Simulation summary

[DFT (r2SCAN)] AgMg2Ni in Fm-3m, on the lattice of Mg2PtAg: net magnetization = 0.00 μ_B/atom